According to PBEsol+DMFT, the (010) face of MgPtPd4 intermetallic (space group No. 65) (17.4 Å film) has a largest screened d-shell local moment in the paramagnetic phase of 0.075 μ_B, a largest instantaneous d-shell magnetic moment of 0.652 μ_B and a quasi-particle mass in units of the bare band mass of 1.076.